Calculated properties

compound, space group, case, functional, remark, result
HfMoO4, I4_1/amd, "chromium incorporated on the molybdenum sublattice, 1/4 substitution", GGA-PBEsol, -, net spin magnetic moment per cell 8 μ_B; maximum spin magnetic moment on a single atom 2.293 μ_B
beta-Bi2Ti4O11, -, "germanium incorporated on the bismuth sublattice, 1/6 substitution", TM, -, net spin magnetic moment per cell 1 μ_B; maximum spin magnetic moment on a single atom 0.333 μ_B
Na2AgTlF6, R3, "neutral thallium vacancy, supercell of 40 atoms", SCAN, -, net spin magnetic moment per cell 3 μ_B; maximum spin magnetic moment on a single atom 0.622 μ_B
Ga2Al3BN6, R3, "iron incorporated on the gallium sublattice (site 2 of 2), 1/8 substitution", TASK, -, net spin magnetic moment per cell 5.001 μ_B; maximum spin magnetic moment on a single atom 3.996 μ_B
wurtzite MgTe, -, "sodium incorporated on the magnesium sublattice, 1/18 substitution", GGA-PBEsol, doubtful, net spin magnetic moment per cell 0.280 μ_B; maximum spin magnetic moment on a single atom 0.033 μ_B
MoPO4, Cmcm, "neutral native molybdenum interstitial, supercell of 48 atoms", GGA-PBEsol, not the ground state; doubtful: the cell isn't fully relaxed, net spin magnetic moment per cell 17.88 μ_B; maximum spin magnetic moment on a single atom 1.862 μ_B
tetragonal In2S3, -, "germanium incorporated on the indium sublattice (site 1 of 3), 1/16 substitution", r²SCAN, doubtful, net spin magnetic moment per cell 0.111 μ_B; maximum spin magnetic moment on a single atom 0.023 μ_B
Sc2Bi3SbTe9, P1, "neutral Bi vacancy (site 3 of 3), 30-atom cell", LDA, "doubtful: the moment doesn't fit the electron count, so bands are partly filled on this k-mesh", net spin magnetic moment per cell 0.649 μ_B; maximum spin magnetic moment on a single atom 0.184 μ_B
Li2UMo2O10, P-1, "fluorine incorporated on the oxygen sublattice (site 4 of 5), doped with 10% fluorine", GGA-PBEsol, -, net spin magnetic moment per cell 1 μ_B; maximum spin magnetic moment on a single atom 0.305 μ_B
CdTe, -, "tin incorporated on the tellurium sublattice, 1/16 substitution", WC, doubtful, net spin magnetic moment per cell 0.203 μ_B; maximum spin magnetic moment on a single atom 0.070 μ_B
Hf4Cr3C2N5, R3m, "zirconium incorporated on the hafnium sublattice (site 3 of 4), doped with 8.33% zirconium", HSE06, -, net spin magnetic moment per cell 21.94 μ_B; maximum spin magnetic moment on a single atom 2.552 μ_B
ZnGeO3 ilmenite, -, "nickel incorporated on the zinc sublattice, 1/8 substitution", TASK, -, net spin magnetic moment per cell 1.999 μ_B; maximum spin magnetic moment on a single atom 1.714 μ_B
CsCl-type PdIn, -, "chromium incorporated on the palladium sublattice, 1/16 substitution", GGA-PBEsol, doubtful, net spin magnetic moment per cell 3.137 μ_B
Rb2OsF6, P-3m1, "neutral rubidium vacancy, supercell of 27 atoms", M06-SX, -, net spin magnetic moment per cell 7 μ_B
wurtzite ZnS, P6_3mc, "palladium incorporated on the zinc sublattice, 1/18 substitution", GGA-PBEsol, -, net spin magnetic moment per cell 2 μ_B; maximum spin magnetic moment on a single atom 0.760 μ_B
beta-FeSi2, -, "cadmium incorporated on the silicon sublattice (site 2 of 2), doped with 6.25% cadmium", GGA-PBEsol, "doubtful: the moment doesn't fit the electron count, so bands are partly filled on this k-mesh", net spin magnetic moment per cell 0.787 μ_B; maximum spin magnetic moment on a single atom 0.284 μ_B